r2SCAN predicts that the (10-10) surface of HfN (P63/mmc) (10.8 Å film) has a mean NN distance of 2.216 angstrom, a film thickness t from the outermost nuclear positions of 9.513 angstrom and a separation of the closest pair of atoms of 2.171 angstrom.
HSE06 gives a MgZn2S2Te(100) slab (Imm2) (thickness t = 4.0 Å) a mean NN distance of 2.323 angstrom, a film thickness t from the outermost nuclear positions of 4.782 angstrom and a separation of the closest pair of atoms of 2.250 angstrom.